DFT (PBE) run on TaWN2(11-20) surface (P3m1), film 4.5 angstroms in thickness finished: electron work function = 3.5 eV
BLYP run on θ-Al2O3(001) surface (C2/m), film 11.0 angstroms in thickness finished: E_vac − E_VBM = 6.4 eV